Formula & Space group & System & Theory & Remark & Result \\
\hline
Zn$_{2}$AgGa & P4/mmm & - & PBEsol & - & near-Fermi-level density of states (DOS, window half-width ≈ 0.2 eV) 0.319 states/eV per atom; polarization-averaged intraband plasma energy 9.717 eV; unscreened plasma energy in the basal plane 9.991 eV; bare c-axis plasma frequency ω$_{p}$,c 9.143 eV; direction-averaged ρλ 7.208 10⁻¹⁶ Ω m²; ρλ figure of merit for basal-plane transport 6.736 10⁻¹⁶ Ω m² \\
TiPtAg & P4/nmm & - & vdW-DF2 & - & near-Fermi-level density of states (DOS, window half-width ≈ 0.2 eV) 0.586 states/eV per atom \\
Zr3MoRu2 & P4/mmm & - & rMS-RPBEl & - & near-Fermi-level density of states (DOS, window half-width ≈ 0.2 eV) 0.679 states/eV per atom \\
Ti2Pt2NiCuAl2 & P-4m2 & at 5 GPa & PBEsol & - & near-Fermi-level density of states (DOS, window half-width ≈ 0.2 eV) 0.630 states/eV per atom \\
MgMoAu$_{2}$ & P4/mmm & - & BLYP & - & near-Fermi-level density of states (DOS, window half-width ≈ 0.2 eV) 0.529 states/eV per atom; Fermi-surface average of v$_{F}$ 4.996 10⁵ m/s \\
AgSn5 & Cmmm & - & PBEsol & - & near-Fermi-level density of states (DOS, window half-width ≈ 0.2 eV) 0.502 states/eV per atom; Voigt–Reuss–Hill shear modulus 6.76 GPa; Young's modulus (Voigt–Reuss–Hill average) 19.53 GPa; ν (Hill average) 0.444; longitudinal sound speed in the polycrystalline material 2.927 km s⁻¹; transverse elastic wave velocity in the polycrystal 0.928 km s⁻¹ \\
Hf$_{2}$PdAu$_{3}$ & P4mm & - & AM05 & - & near-Fermi-level density of states (DOS, window half-width ≈ 0.2 eV) 0.297 states/eV per atom \\
LaZr$_{2}$CoIr & Cmcm & - & BEEF-vdW & - & near-Fermi-level density of states (DOS, window half-width ≈ 0.2 eV) 0.795 states/eV per atom \\
TaPt & Pmma & -2% uniaxial strain along [001] & HSE06 & - & near-Fermi-level density of states (DOS, window half-width ≈ 0.2 eV) 0.629 states/eV per atom; Fermi-surface average of v$_{F}$ 4.641 10⁵ m/s; strain-induced change in total energy 8.434 meV atom⁻¹; axial stress under uniaxial loading (tensile positive) -8.346 GPa \\
FeIr$_{2}$Rh & I$\bar{4}$m2 & at 4 GPa & HISS & - & near-Fermi-level density of states (DOS, window half-width ≈ 0.2 eV) 0.396 states/eV per atom; spin polarisation near the Fermi level 8.00 %; largest local magnetic moment (spin contribution) 3.659 μB \\
NiAs-type SnCu & - & - & HSE03 & doubtful: the k-mesh, or the interpolation on it, may be too coarse & near-Fermi-level density of states (DOS, window half-width ≈ 0.2 eV) 0.278 states/eV per atom; Fermi-surface average of v$_{F}$ 12.92 10⁵ m/s \\
AgIn$_{2}$SnBi & P3m1 & - & HISS & - & near-Fermi-level density of states (DOS, window half-width ≈ 0.2 eV) 0.386 states/eV per atom \\